rubidium hexafluorocobaltate(III) (Rb<sub>3</sub>CoF<sub>6</sub>) (Fm-3m), (1 1 0) surface / r2SCAN+rVV10 (remark: the crystal distorts in a learned potential) / semi-local DFT ionization potential (IP): 5.75 eV / electron affinity (semilocal DFT): 2.99 eV
K3Ta(O2)4 (I-42m) / r2SCAN / mean atomic volume: 15.0 Å³/atom
brownmillerite C2A, (0 1 0) surface / r2SCAN / NH<sub>3</sub> adsorption energy E<sub>ads</sub> from the exchange-correlation functional used in this trial: -1.79 eV
BaMg<sub>17</sub>Y (R3m) / r2SCAN / mean atomic volume: 25.1 Å³/atom
CoZr31N32 (Pm-3m) / r2SCAN / K<sub>0</sub>: 261 GPa
As<sub>23</sub>Ir<sub>8</sub>Nb (Pm), spin polarization neglected / r2SCAN / volumetric mass density: 8.93 g/cm3 / cohesive energy: 4.48 eV/atom
lithium nickel vanadate (LiNiVO<sub>4</sub>) (Imma), (0 0 1) surface / r2SCAN+U / E<sub>ads</sub>(H) on an anion: -0.02 eV
O<sub>7</sub>Sc<sub>2</sub>V<sub>2</sub> (C2/m) / r2SCAN+U / G-modulus: 54 GPa / Young's modulus of elasticity: 146 GPa
Ba<sub>8</sub>NiO<sub>32</sub>Sr<sub>23</sub> (Pmmm) / r2SCAN / volumetric mass density: 5.27 g/cm3 / energy above the convex hull of competing phases: 82 meV per atom / cohesive energy: 5.18 eV/atom
C<sub>18</sub>OZr<sub>19</sub> (R-3) / r2SCAN / net spin moment: 0.00 μB/atom
Cs<sub>3</sub>HTe<sub>2</sub> (P2<sub>1</sub>/c), (0 1 1) surface / r2SCAN+rVV10 / surface energy per unit area: 0.22 J m-2
AgInMgSe<sub>3</sub> (Cm) / HISS / HISS-predicted energy gap: 1.60 eV / calculated difference between the lowest direct and fundamental band gaps (E<sub>dir</sub> − E<sub>g</sub>) in HISS: 0.03 eV
zinc monoselenide (ZnSe) (P6<sub>3</sub>mc), (11-20) surface / HSE06, as a correction to r2SCAN+rVV10 / ionization potential from the HSE06 hybrid functional: 6.29 eV / EA (HSE06, most stable surface): 3.80 eV [expt.: ZnSe (F-43m): electron affinity = 4.09 eV (approximate value); ZnSe (phase not stated): ionisation energy = 6.82 eV (photothreshold)]
Y3TaN4 (Cmmm), (201) surface / RPBE / E<sub>ad</sub> of O using RPBE: -1.138 eV
Bi3InTa12O36 (Cm) / r2SCANh / net spin moment: 0.00 μB/atom
GaNi<sub>3</sub>Pt<sub>4</sub> (I4/mmm) / LDA (remark: the magnetic order is undecided) / net spin moment: 0.23 μB/atom
ScCoGa4 (Cmcm) / r2SCAN / G-modulus: 47 GPa / Young's modulus of elasticity: 124 GPa
BaCu (P6<sub>3</sub>/mmc) / rev-vdW-DF2 / mean atomic volume: 34.5 Å³/atom
N<sub>6</sub>Ta<sub>3</sub>Y (Pnma) / LDA / heat of formation: -1.50 eV/atom
Au<sub>4</sub>Cu<sub>5</sub> (I4/mmm) / r2SCAN / G-modulus: 38 GPa / Young's modulus of elasticity: 106 GPa
Ge<sub>2</sub>Te<sub>3</sub> (P-3), (0001) surface / r2SCAN / ionisation energy: 5.40 eV
AgC<sub>16</sub>Ta<sub>8</sub>Tm<sub>7</sub> (P-1), spin polarization neglected / r2SCAN / mean atomic volume: 12.7 Å³/atom
HfP<sub>2</sub>S<sub>6</sub> (Fdd2) / HSE06 / calculated energy gap: 3.35 eV
Cr5Si (P-3m1), (01-12) surface, no spin / PBEsol / work function: 4.93 eV
Sr2ZnN2 (I4/mmm) / HSE06 / calculated energy gap: 1.67 eV
CrFKO<sub>4</sub>P (Pna2<sub>1</sub>) / r2SCAN+U / G-modulus: 57 GPa / Young's modulus of elasticity: 141 GPa
As<sub>4</sub>Te<sub>4</sub> (P2<sub>1</sub>/c), (1 1 -2) surface / r2SCAN+rVV10 / surface energy per unit area: 0.24 J m-2
Er<sub>2</sub>Ge<sub>7</sub>Rh<sub>12</sub> (P-6) / r2SCAN (remark: 4f moments left out) / net spin moment: 0.00 μB/atom
Cd<sub>8</sub>MoP<sub>32</sub>Si<sub>16</sub>Zn<sub>7</sub> (I-4) / r2SCAN / volumetric mass density: 3.74 g/cm3 / energy above the convex hull of competing phases: 51 meV per atom / cohesive energy: 3.54 eV/atom
HfZrO4 (P21), (102) surface / r2SCAN+rVV10 / surface energy per unit area: 1.77 J m-2
Tl3InS2 (C2/m) / r2SCAN+rVV10 / G-modulus: 9 GPa / Young's modulus of elasticity: 24 GPa
SSc<sub>3</sub>Se<sub>3</sub> (I4<sub>1</sub>32), (1 0 0) surface / r2SCAN / r2SCAN-calculated energy of nondissociative adsorption of H<sub>2</sub>: -0.18 eV